DFT results

With PBE, we obtain for a (11$\bar{2}$0)-oriented surface of Al$_2$GaAs$_3$ [#156] (8.0 Å film) a VBM depth below vacuum of 5.27 eV.